First-principles data

silicon (100) surface (2×1) whose dimers each carry one hydrogen atom and one OH group, with all the groups on the same side of the row, C atom (in C7H6O; bonded to H and 2 C; one of 5 alike) of reacted benzaldehyde (inserted into a surface Si-Si bond), adsorbed at an areal density of 0.85/nm²
functional: PBEsol ΔSCF on r2SCAN+rVV10 geometries
remark: its lab check passed, but had no case like this; other products may be lower
C 1s core-electron binding energy (CEBE) from the adsorbate-free substrate's vacuum level on a scale anchored to one measured line: 289.03 eV

(101) surface of α-cristobalite SiO₂ with a single-silanol density of 4.9 nm⁻², C atom (in C4H10AlO4; bonded to 3 H and C; one of 2 alike) of the adsorbed product of the step O-AlMe(OiPr)* + O3 → O-AlMe(OCMe2-OOOH)* (earlier: AlMe2(OiPr) monomer binds at O-H and loses Me as CH4), adsorbed at an areal density of 0.61/nm²
functional: PBEsol ΔSCF on r2SCAN+rVV10 geometries
remark: its lab check passed, but had no case like this; the product may have lower forms
C 1s core-electron binding energy (CEBE) from the adsorbate-free substrate's vacuum level on a scale anchored to one measured line: 290.32 eV

bare Mo(110), C atom (in C4F4; bonded to C and F, and to 3 Mo of the surface) of reacted hexafluorobutadiene (split into C4F4 (on Mo) and 2 × F (on Mo)), coverage 0.89 per nm²
functional: RPBE ΔSCF on r2SCAN+rVV10 geometries
remark: its lab check passed, but had no case like this; other products may be lower
BE(C 1s) relative to the Fermi edge with single-line experimental calibration: 285.28 eV

Ru(0001) (clean surface), C atom (in C12H10Mo; bonded to H, 2 C and Mo, and to Ru of the surface) of reacted Mo(C6H6)2 (split into C12H10Mo (on Ru) and 2 × H (on Ru)), adsorbed at an areal density of 0.99/nm²
functional: r2SCAN ΔSCF on r2SCAN+rVV10 geometries
remark: its lab check passed, but had no case like this; other products may be lower
BE(C 1s) relative to the Fermi edge with single-line experimental calibration: 284.12 eV

pristine (0001) facet of α-phase Al₂O₃, C atom (in C2H5; bonded to 3 H and C; one of 2 alike) of reacted AlEt3 (split into C2H5Al (on O) and 2 × C2H5 (on Al)), adsorbed at an areal density of 0.73/nm²
functional: PBEsol ΔSCF on r2SCAN+rVV10 geometries
remark: its lab check passed, but had no case like this; other products may be lower
C 1s core-electron binding energy (CEBE) from the adsorbate-free substrate's vacuum level on a scale anchored to one measured line: 288.77 eV

hydroxylated monoclinic HfO₂(1̄11) surface (2.3 terminal OH/nm², 2.3 bridging OH/nm²), C atom (in C2H5S; bonded to 2 H, C and S) of the adsorbed product of the step OH* + EtSH → SEt* + H2O, adsorbed at an areal density of 0.76/nm²
functional: r2SCAN ΔSCF on r2SCAN+rVV10 geometries
remark: its lab check passed, but had no case like this; the product may have lower forms
C 1s core-electron binding energy (CEBE) from the adsorbate-free substrate's vacuum level on a scale anchored to one measured line: 289.70 eV

pristine (010) facet of Pnma NiSi (smallest lattice constant b), C atom (bonded to 2 H, N and C) of intact adsorbed HNEtMe, adsorbed at an areal density of 0.89/nm²
functional: PBEsol ΔSCF on r2SCAN+rVV10 geometries
remark: its lab check passed, but had no case like this; the thin slab distorts; the surface is metastable, as it has a lower form
BE(C 1s) relative to the Fermi edge with single-line experimental calibration: 286.30 eV

Si₃N₄ (amorphous, 4.3 NH₂ + 4.3 NH per nm²), C atom (in C5HF6O2, which has no bond to the surface; bonded to O and 2 C; one of 2 alike) of reacted hexafluoroacetylacetone (enol) (split into C5HF6O2 (with no bond to the surface) and H (on N)), adsorbed at an areal density of 0.86/nm²
functional: HSE06 ΔSCF on r2SCAN+rVV10 geometries
remark: its lab check passed, but had no case like this; one small patch, and a learned potential made the glass; the surface is metastable, as it has a lower form; other products may be lower; less sure, as electrons probably drifted into a level that the hole pulls down
C 1s core-electron binding energy (CEBE) from the adsorbate-free substrate's vacuum level on a scale anchored to one measured line: 291.40 eV

bare amorphous InGaZnO4, C atom (in CH3AlCl; bonded to 3 H and Al) of reacted AlMe2Cl (split into CH3AlCl (on O) and CH3 (on O)), coverage 0.86 per nm²
functional: PBEsol ΔSCF on r2SCAN+rVV10 geometries
remark: its lab check passed, but had no case like this; one small patch, and a learned potential made the glass; other products may be lower
C 1s core-electron binding energy (CEBE) from the adsorbate-free substrate's vacuum level on a scale anchored to one measured line: 289.40 eV

Ir(111)-(2×2)-O (θ = 1/4, fcc sites), C atom (in C10H10Co2O4; bonded to O and 2 Co, and to Ir of the surface) of reacted dicobalt hexacarbonyl tert-butylacetylene (split into C10H10Co2O4 (on Ir), CO (on Ir and O) and CO2 (with O from the slab, with no bond to the surface)), adsorbed at an areal density of 0.98/nm²
functional: r2SCAN ΔSCF on r2SCAN+rVV10 geometries
remark: its lab check passed, but had no case like this; other products may be lower
BE(C 1s) relative to the Fermi edge with single-line experimental calibration: 285.40 eV

Rh(111) (clean surface), C atom (in CH3; bonded to 3 H, and to 3 Rh of the surface) of reacted ZnMe2 (split into CH3Zn (on Rh) and CH3 (on Rh)), adsorbed at an areal density of 1.01/nm²
functional: RPBE ΔSCF on r2SCAN+rVV10 geometries
remark: its lab check passed, but had no case like this; other products may be lower
BE(C 1s) relative to the Fermi edge with single-line experimental calibration: 284.10 eV

gaseous chlorodimethylindium (InMe2Cl), C atom (bonded to 3 H and In; one of 2 alike), isolated molecule
functional: r2SCAN ΔSCF on r2SCAN+rVV10 geometries
remark: its lab check passed, but lacked some of these elements
C 1s binding energy (referenced to the vacuum level, calibrated to one measured line): 290.08 eV
C 1s CLS relative to C coordinated to 4 H in an isolated CH₄ molecule: -0.76 eV
initial-state contribution to the carbon 1s chemical shift from carbon with 4 bonded hydrogen neighbours in CH₄ vapour: 0.63 eV
final-state effect on the C 1s core-electron binding energy shift from C bonded to 4 H in gaseous CH₄: -1.39 eV

clean (110)-oriented GaAs surface, C atom (bonded to 3 H and Si; one of 3 alike) of intact adsorbed SiMe3(NMe2), adsorbed at an areal density of 0.74/nm²
functional: PBEsol ΔSCF on r2SCAN+rVV10 geometries
remark: its lab check passed, but had no case like this
C 1s core-electron binding energy (CEBE) from the adsorbate-free substrate's vacuum level on a scale anchored to one measured line: 289.58 eV

clean (100)-oriented TiN surface, C atom (bonded to H, O and C, and to Ti of the surface) of intact adsorbed benzaldehyde, adsorbed at an areal density of 0.86/nm²
functional: r2SCAN ΔSCF on r2SCAN+rVV10 geometries
remark: its lab check passed, but had no case like this
BE(C 1s) relative to the Fermi edge with single-line experimental calibration: 285.31 eV

gaseous bis(1-dimethylamino-2-methyl-2-propoxo)tin (Sn(dmamp)2), C atom (bonded to 3 H and C; one of 4 alike), isolated molecule
functional: RPBE ΔSCF on r2SCAN+rVV10 geometries
C 1s binding energy (referenced to the vacuum level, calibrated to one measured line): 289.67 eV
C 1s CLS relative to C coordinated to 4 H in an isolated CH₄ molecule: -1.17 eV

clean (101̄0)-oriented AlN surface, C atom (in C3H9Si; bonded to 3 H and Si, and to Al of the surface) of reacted SiMe3Cl (split into C3H9Si (on Al and N) and Cl (on Al)), adsorbed at an areal density of 1.08/nm²
functional: r2SCAN ΔSCF on r2SCAN+rVV10 geometries
remark: its lab check passed, but had no case like this; other products may be lower
C 1s core-electron binding energy (CEBE) from the adsorbate-free substrate's vacuum level on a scale anchored to one measured line: 289.75 eV

bare (111) slab of bixbyite-phase In₂O₃, C atom (in C5H7O2; bonded to O and 2 C; one of 2 alike) of reacted acetylacetone (enol) (split into C5H7O2 (on In) and H (on O)), adsorbed at an areal density of 0.56/nm²
functional: PBEsol ΔSCF on r2SCAN+rVV10 geometries
remark: other products may be lower; less sure, as electrons probably drifted into a level that the hole pulls down
C 1s core-electron binding energy (CEBE) from the adsorbate-free substrate's vacuum level on a scale anchored to one measured line: 292.13 eV

bare RuAl(110), C atom (bonded to 3 H and Pt, and to 2 Ru of the surface) of intact adsorbed Pt(MeCp)Me3, coverage 1.00 per nm²
functional: RPBE ΔSCF on r2SCAN+rVV10 geometries
remark: its lab check passed, but had no case like this; partly dissociated, with a bond stretched by over 18%; at best metastable, as a reacted form is lower
BE(C 1s) relative to the Fermi edge with single-line experimental calibration: 284.28 eV

gaseous bis(acetylacetonato)tin (Sn(acac)2), C atom (bonded to H and 2 C; one of 2 alike), isolated molecule
functional: RPBE ΔSCF on r2SCAN+rVV10 geometries
C 1s binding energy (referenced to the vacuum level, calibrated to one measured line): 289.45 eV
C 1s CLS relative to C coordinated to 4 H in an isolated CH₄ molecule: -1.39 eV